Task: estimate the r2SCAN+rVV10, from the Fermi surface result for Lu3 Se4 in C2/m.
Answer: mean plasma frequency 3.55 eV

Q: What does r²SCAN give for Al3 Re4 in P4/nmm?
A: The volume is 14.1 Å³ per atom.

Q: What does r²SCAN give for YIr2O6 in P-31m?
A: The volume is 12.5 Å³ per atom.

Task: estimate the DD-RSH-CAM with spin-orbit coupling result for Pb2ZrGeO6 in R3m.
Answer: calculated excess of the least direct gap over the band gap by DD-RSH-CAM 0.00 eV

Q: What does HSE06 give for Ag3 B1 O3 in R-3c?
A: The calculated least direct gap is 2.27 eV, the density is 6.42 g/cm³ and the energy above competing phases is 9 meV/atom.

Task: estimate the r²SCAN result for the (20-21) face of Dy1 N2 Ta1 in P6_3/mmc.
Answer: surface energy 2.25 J/m²

Q: What does r²SCAN give for Sr3CaB8O16 in P2 (remark: without LO-TO splitting)?
A: The highest zone-center phonon frequency is 1598 cm⁻¹.

Q: What does linear response in r2SCAN give for Ti4GaN2 in Cmcm?
A: The electron-phonon coupling λ is 0.31.

Task: estimate the AMSET without the carriers' screening of phonons (r2SCAN's bands fitted to HSE06's, with spin-orbit coupling) result for Ag1 Sc1 Se2 in P-3m1.
Answer: mobility of holes at 300 K by AMSET 101 cm²/(V s), peak power factor with holes at 300 K by AMSET 2.9 μW/(cm K²), Seebeck coefficient with 10¹⁹ holes per cm³ at 300 K by AMSET 157 μV/K, peak figure of merit with holes at 300 K for an assumed lattice 0.08, mobility of holes at 300 K by AMSET along the second-best axis 126 cm²/(V s) and rate at which polar phonons scatter holes in the pure crystal at 300 K 53.2 per ps

Task: estimate the r²SCAN result for B2 ZrCo in Pm-3m.
Answer: spin polarisation of the current, negative for the minority spin 44 %, lowest plasma frequency of any direction 5.11 eV, highest plasma frequency of any direction 5.11 eV, resistivity times mean free path 10.9 10⁻¹⁶ Ω m², resistivity times mean free path, along the best axis 10.9 10⁻¹⁶ Ω m² and resistivity times mean free path, along the worst axis 10.9 10⁻¹⁶ Ω m²

Task: estimate the r²SCAN result for H3 Li2 Pd2 in Cmmm.
Answer: density 6.27 g/cm³, energy above competing phases 12 meV/atom, cohesive energy 3.01 eV/atom and states at Fermi level 0.13 per eV per atom

Task: estimate the r2SCAN0 result for O9 Rb2 Si4 in P-1.
Answer: calculated band gap 7.08 eV

Q: What does r²SCAN give for the (100) surface of Rh2P in Fm-3m?
A: The surface energy is 2.00 J/m².

Task: estimate the r²SCAN result for Ge3 S2 Se1 in P3m1.
Answer: volume 22.3 Å³ per atom

Task: estimate the r2SCAN+rVV10 result for K1 P2 Pd1 Rb1 in Cmcm.
Answer: volume 27.4 Å³ per atom

Task: estimate the r2SCAN+rVV10 result for Al1 Ga1 Se3 in Cc.
Answer: density 4.47 g/cm³, energy above competing phases 7 meV/atom and cohesive energy 3.81 eV/atom